DFT results

| Formula | Space group | Theory | E_mix (ref. HfTiCl8 and HfTiBr8, both P2) [meV per atom] |
|---|---|---|---|
| ordered Hf0.5Ti0.5Br3Cl | P2, No. 3 | PBE+D3(BJ) | 4.117 |